Computed values

10H-ZnS (space group #186), -2.4% (0001) biaxial strain, out-of-plane dimension fixed
functional: r2SCAN
mean distance to the nearest neighbour: 2.295 Å
shortest distance from S to its first shell of neighbours: 2.294 Å
longest distance from S to its first shell of neighbours: 2.307 Å

Ca1 Ga2 S2 Se2 (space group #66), same cell size and shape as SrGa2S2Se2
functional: HSE06
mean distance to the nearest neighbour: 2.457 Å
mean distance from the Ca site to its 8 nearest neighbours: 3.203 Å